First-principles data

compound  symmetry  system  experiment  theory  result
rhombohedral Be₃CdS₂Te₂  No. 160  -  -  HSE06@PBE  calculated widest band gap in the vicinity of the Fermi level 2.101 eV; calculated ε(lowest unoccupied) − ε(highest occupied) 2.101 eV
monoclinic YSc₅N₆  No. 10  -  -  r2SCANh  calculated widest band gap in the vicinity of the Fermi level 0.894 eV; calculated ε(lowest unoccupied) − ε(highest occupied) 0.894 eV
trigonal ordered GaSe₀.₇₅S₀.₂₅  No. 156  neutral V_{Se} (site 1 of 3), 32-atom supercell  -  PBE+D3(BJ)  calculated widest band gap in the vicinity of the Fermi level 0.276 eV; calculated ε(lowest unoccupied) − ε(highest occupied) 0.276 eV
monoclinic YSc₂N₃  No. 10  neutral V_{N} (site 2 of 4), 24-atom supercell  -  PW91  calculated widest band gap in the vicinity of the Fermi level 0.272 eV; calculated ε(lowest unoccupied) − ε(highest occupied) 0.000 eV
monoclinic SiO₂  No. 5  -  SiO2 (amorphous, fused silica): band gap 9.0 eV (298 K)  r2SCAN+D3(BJ)  calculated widest band gap in the vicinity of the Fermi level 6.455 eV; calculated ε(lowest unoccupied) − ε(highest occupied) 6.455 eV
rhombohedral YSc₅In₂N₈  No. 160  S_{N} (site 7 of 8), 1/24 substitution  -  r²SCAN  calculated widest band gap in the vicinity of the Fermi level 1.021 eV; calculated ε(lowest unoccupied) − ε(highest occupied) 0.000 eV
monoclinic Mg₂ZnO₃  No. 12  neutral V_{O} (site 1 of 2), 36-atom supercell  -  HSE06@PBE  calculated widest band gap in the vicinity of the Fermi level 3.260 eV; calculated ε(lowest unoccupied) − ε(highest occupied) 3.260 eV
KI  Pm-3m  -  KI (B1 (NaCl-type), Fm-3m): band gap 6.2 eV  LAK  calculated widest band gap in the vicinity of the Fermi level 4.067 eV; calculated ε(lowest unoccupied) − ε(highest occupied) 4.067 eV
SiS2-type BeCl₂  -  Te_{Cl}, Te doping level: 5%  -  r2SCAN+D3(BJ)  calculated widest band gap in the vicinity of the Fermi level 3.931 eV; calculated ε(lowest unoccupied) − ε(highest occupied) 1.378 eV
MgTiO₃  -  neutral Ti_{Mg} in a sheet, 30-atom supercell  -  HSE06  calculated widest band gap in the vicinity of the Fermi level 2.263 eV; calculated ε(lowest unoccupied) − ε(highest occupied) 0.170 eV; cell spin magnetic moment 2 Bohr magnetons; highest spin moment of any atom 0.879 Bohr magnetons
monoclinic NaOH  -  -  -  r²SCAN  calculated widest band gap in the vicinity of the Fermi level 3.727 eV; calculated ε(lowest unoccupied) − ε(highest occupied) 3.727 eV
trigonal ordered ZrSnS₃.₅Se₀.₅  No. 156  Al_{Sn} (site 2 of 2), 1/6 substitution  -  LDA  calculated widest band gap in the vicinity of the Fermi level 0.368 eV; calculated ε(lowest unoccupied) − ε(highest occupied) 0.000 eV